compound, space group, theory, modulus of elasticity in shear [GPa], Young's modulus of elasticity [GPa], Poisson's ratio ν, density [g/cm^3], hydrostatic bulk modulus [GPa], A^U
TaMnCoGa, F-43m, r2SCAN, 132, 334, 0.26, 11.8, 233, 0.05
Sr₂Ca₆Pd, "Fm3̄m, no. 225", r2SCAN, 9.4, 23.9, 0.28, 2.30, 17.7, 1.3
Ca3Pd6Al2, Im-3m, r2SCAN, 40.3, 105, 0.30, 6.28, 86.6, 0.38
SrCo(PO₄)₂, "C2/m, no. 12", r2SCAN+U, 58.2, 142, 0.22, 3.91, 76.4, 0.62
Ni3AgO, Pm-3m, r2SCAN, 59.1, 158, 0.33, 8.78, 156, 0.04
Rb₃CrBr₆, "R3̄c, no. 167", r2SCAN+U+rVV10, 6.8, 17.3, 0.27, 3.74, 9.9, 2.1
Co7Ir, Fm-3m, r2SCAN, 106, 272, 0.29, 10.9, 211, 1.3
Co₂Ir₃, "R3̄m, no. 166", r2SCAN, 175, 440, 0.25, 17.6, 299, 0.53
C₅H₇BrO₂, "P2₁2₁2₁, no. 19", r2SCAN+rVV10, 6.4, 16.4, 0.28, 2.04, 12.1, 0.59
La2Rh4Sn3Bi, P-4m2, r2SCAN, 25.5, 71.3, 0.40, 9.35, 115, 0.51
Pd6Au5Al, Immm, r2SCAN, 33.5, 94.2, 0.40, 14.4, 164, 8.6
Zr₂Au₃, "P4/nmm, no. 129", r2SCAN, 54.7, 147, 0.34, 13.4, 151, 1.4